## KVCl6 (R-3)
BEEF-vdW results
formation energy per atom: -1.37 eV atom⁻¹